Calculated properties

single Cu adatom at an A step (with a square microfacet) of Hf(0001) | transition-state theory on RPBE with PBEsol's prefactor (remark: the same calculation in r2SCAN+rVV10 missed its lab check on barriers; the slab's magnetism may be an artefact; only a scale, as the barrier is under 3 kT) | rate per path of hopping on the terrace (400 °C): 1.4e+11 s⁻¹
single Ni adatom at a close-packed step on Ni(100) | transition-state theory on r²SCAN+rVV10 with RPBE's prefactor (remark: this method missed its lab check on barriers) | rate per path of hopping on the terrace (25 °C): 1.1 s⁻¹ | rate per path of hopping on the terrace (100 °C): 350 s⁻¹ | rate per path of hopping on the terrace (250 °C): 260000 s⁻¹ | rate per path of hopping on the terrace (400 °C): 1e+07 s⁻¹